Simulation summary

compound	symmetry	theory	result
InAl2N3	P63mc	the study of doping limits (r²SCAN, against HSE06's band edges)	p-type doping limit above the VBM 1.26 eV; n-type doping limit (E_CBM − EF) -0.93 eV; larger of the doping-limit offsets EC − E_lim(n) and E_lim(p) − EV 1.26 eV
ZnGa2GeN4	P1	the study of doping limits (r²SCAN, against HSE06's band edges)	p-type doping limit above the VBM 1.83 eV; n-type doping limit (E_CBM − EF) 0.71 eV
Ba2GeTe2Se2	P21/m	the study of doping limits (r²SCAN+rVV10, against HSE06's band edges)	p-type doping limit above the VBM -0.34 eV
Ba2Sb2S5	Pca2_1	the study of doping limits (r²SCAN+rVV10, against HSE06's band edges)	p-type doping limit above the VBM -0.24 eV
Cu2ZnSiTe4	I-4	the study of doping limits (r²SCAN+rVV10, against HSE06's band edges)	p-type doping limit above the VBM -0.11 eV; n-type doping limit (E_CBM − EF) 0.85 eV; larger of the doping-limit offsets EC − E_lim(n) and E_lim(p) − EV 0.85 eV
CuIn3Se5	Fdd2	the study of doping limits (r²SCAN, against HSE06's band edges)	p-type doping limit above the VBM 0.05 eV; n-type doping limit (E_CBM − EF) -0.19 eV
LaBiOS2	P4/nmm	the study of doping limits (r²SCAN+rVV10, against HSE06's band edges)	p-type doping limit above the VBM 0.69 eV; n-type doping limit (E_CBM − EF) -0.46 eV
HgCdTeSe	Cc	the study of doping limits (r²SCAN+rVV10, against HSE06's band edges)	p-type doping limit above the VBM -0.27 eV; n-type doping limit (E_CBM − EF) -0.55 eV; minimum of the electron and hole doping limits -0.55 eV